Calculated properties

| crystal | space group | functional | result |
|---|---|---|---|
| HfZr3P4 | Pm-3m, No. 221 | r2SCAN | orbital-resolved DOS at E_F for Hf 5d (eV⁻¹ per Hf atom) 0.62; orbital-resolved DOS at E_F for Zr 4d (eV⁻¹ per Zr atom) 0.75; orbital-resolved DOS at E_F for P 3p (eV⁻¹ per P atom) 0.11 |
| Ca2Ni4Ga3Ge | P-4m2, No. 115 | r2SCAN | orbital-resolved DOS at E_F for Ca 3d (eV⁻¹ per Ca atom) 0.39; orbital-resolved DOS at E_F for Ni 3d (eV⁻¹ per Ni atom) 0.58; orbital-resolved DOS at E_F for Ga 4s (eV⁻¹ per Ga atom) 0.063; orbital-resolved DOS at E_F for Ga 4p (eV⁻¹ per Ga atom) 0.48; orbital-resolved DOS at E_F for Ge 4s (eV⁻¹ per Ge atom) 0.029; orbital-resolved DOS at E_F for Ge 4p (eV⁻¹ per Ge atom) 0.51 |
| Ti6Al2N | I4/mmm | r2SCAN | orbital-resolved DOS at E_F for Ti 3d (eV⁻¹ per Ti atom) 1.15; orbital-resolved DOS at E_F for Al 3p (eV⁻¹ per Al atom) 0.14; orbital-resolved DOS at E_F for N 2p (eV⁻¹ per N atom) 0.12 |
| BaRh2Bi2 | P2_1/m, No. 11 | r2SCAN+rVV10 | orbital-resolved DOS at E_F for Ba 5d (eV⁻¹ per Ba atom) 0.36; orbital-resolved DOS at E_F for Rh 4d (eV⁻¹ per Rh atom) 0.64; orbital-resolved DOS at E_F for Bi 6s (eV⁻¹ per Bi atom) 0.042; orbital-resolved DOS at E_F for Bi 6p (eV⁻¹ per Bi atom) 0.42 |
| Pt5Al3 | Pbam, No. 55 | r2SCAN | orbital-resolved DOS at E_F for Pt 5d (eV⁻¹ per Pt atom) 0.26; orbital-resolved DOS at E_F for Al 3p (eV⁻¹ per Al atom) 0.22 |
| ZrSiP2 | Pm | r2SCAN | orbital-resolved DOS at E_F for Zr 4d (eV⁻¹ per Zr atom) 0.022; orbital-resolved DOS at E_F for Si 3p (eV⁻¹ per Si atom) 0.009; orbital-resolved DOS at E_F for P 3p (eV⁻¹ per P atom) 0.007 |
| Y4Te3 | I-43d, No. 220 | r2SCAN+rVV10 | orbital-resolved DOS at E_F for Y 4d (eV⁻¹ per Y atom) 0.38; orbital-resolved DOS at E_F for Te 5s (eV⁻¹ per Te atom) 0.005; orbital-resolved DOS at E_F for Te 5p (eV⁻¹ per Te atom) 0.026 |
| Ni2In-type MnPtGa | - | r2SCAN | orbital-resolved DOS at E_F for Mn 3d (eV⁻¹ per Mn atom) 0.24; orbital-resolved DOS at E_F for Pt 5d (eV⁻¹ per Pt atom) 0.19; orbital-resolved DOS at E_F for Ga 4s (eV⁻¹ per Ga atom) 0.046; orbital-resolved DOS at E_F for Ga 4p (eV⁻¹ per Ga atom) 0.29 |
| TiRhP | Pnma, No. 62 | r2SCAN | orbital-resolved DOS at E_F for Ti 3d (eV⁻¹ per Ti atom) 0.23; orbital-resolved DOS at E_F for Rh 4d (eV⁻¹ per Rh atom) 0.13; orbital-resolved DOS at E_F for P 3p (eV⁻¹ per P atom) 0.034 |
| Sc3Rh2Ga3Ge | P-62m, No. 189 | r2SCAN | orbital-resolved DOS at E_F for Sc 3d (eV⁻¹ per Sc atom) 0.57; orbital-resolved DOS at E_F for Rh 4d (eV⁻¹ per Rh atom) 0.51; orbital-resolved DOS at E_F for Ga 4s (eV⁻¹ per Ga atom) 0.062; orbital-resolved DOS at E_F for Ga 4p (eV⁻¹ per Ga atom) 0.35; orbital-resolved DOS at E_F for Ge 4s (eV⁻¹ per Ge atom) 0.022; orbital-resolved DOS at E_F for Ge 4p (eV⁻¹ per Ge atom) 0.12 |
| Ni3CoTe8 | C2/m, No. 12 | r2SCAN+rVV10 | orbital-resolved DOS at E_F for Ni 3d (eV⁻¹ per Ni atom) 0.44; orbital-resolved DOS at E_F for Co 3d (eV⁻¹ per Co atom) 0.42; orbital-resolved DOS at E_F for Te 5s (eV⁻¹ per Te atom) 0.022; orbital-resolved DOS at E_F for Te 5p (eV⁻¹ per Te atom) 0.38 |
| La2RhCu4Ga3 | P-4m2, No. 115 | r2SCAN | orbital-resolved DOS at E_F for La 5d (eV⁻¹ per La atom) 0.77; orbital-resolved DOS at E_F for La 4f (eV⁻¹ per La atom) 0.10; orbital-resolved DOS at E_F for Rh 4d (eV⁻¹ per Rh atom) 0.79; orbital-resolved DOS at E_F for Cu 3d (eV⁻¹ per Cu atom) 0.15; orbital-resolved DOS at E_F for Ga 4s (eV⁻¹ per Ga atom) 0.072; orbital-resolved DOS at E_F for Ga 4p (eV⁻¹ per Ga atom) 0.66 |